DFT results

## Y2PdCu3Ga4 in P-4m2
r2SCAN results
bulk elastic modulus: 107 GPa